Calculated properties

| compound | case | functional | QTAIM charge of the reacting W atom at the transition state [e] | QTAIM charge of the reacting C atom at the transition state [e] | QTAIM charge of the reacting O atom at the transition state [e] |
|---|---|---|---|---|---|
| clean W(110) surface | reaction C2H3O2* → C2H3O* + O* at a full inhibitor layer of acetic acid (bound by AcOH → C2H3O2* + ½ H2; 7.4 per nm²), 1.48 nm² surface unit cell | r2SCAN+rVV10 | 0.72 | 0.62 | -0.91 |